First-principles data

CuPN2 (space group I-42d), +1.6% uniaxial strain along [001] by GGA-PBEsol (remark: without LO-TO splitting) → top zone-centre optical mode 969 cm⁻¹
InScS2 (space group R-3m) by HSE (remark: without LO-TO splitting) → top zone-centre optical mode 320 cm⁻¹
CuPt2Ir (space group Pmmm) by HISS (remark: without LO-TO splitting) → top zone-centre optical mode 212 cm⁻¹
beta-hafnium molybdate, +2% biaxial strain in the (001) plane by r²SCAN (remark: without LO-TO splitting) → top zone-centre optical mode 1027 cm⁻¹
ReRbCl6 (space group R-3), -1% biaxial strain in the (10-10) plane by GGA-PBEsol (remark: without LO-TO splitting) → top zone-centre optical mode 374 cm⁻¹
Zn5Cd2MgSe8 (space group P3m1) by GGA-PBEsol (remark: without LO-TO splitting) → top zone-centre optical mode 319 cm⁻¹
Ni5Nb (space group F-43m) by HSE (remark: without LO-TO splitting) → top zone-centre optical mode 451 cm⁻¹
V2MnS6 (space group C2/m) by r²SCAN+D3(BJ) (remark: doubtful; without LO-TO splitting) → top zone-centre optical mode 407 cm⁻¹
ZrScGe2As2 (space group P4mm) by GGA-PBEsol (remark: without LO-TO splitting) → top zone-centre optical mode 254 cm⁻¹
Zn2HgMgSe4 (space group P3m1) by GGA-PBEsol (remark: without LO-TO splitting) → top zone-centre optical mode 306 cm⁻¹
Al2CuAgO4 (space group P-6m2), -2.4% biaxial strain in the (0001) plane by r²SCAN (remark: without LO-TO splitting) → top zone-centre optical mode 866 cm⁻¹
CuBa2 (space group I4/mmm), on the lattice of Ba2Ag by HSE (remark: without LO-TO splitting) → top zone-centre optical mode 86 cm⁻¹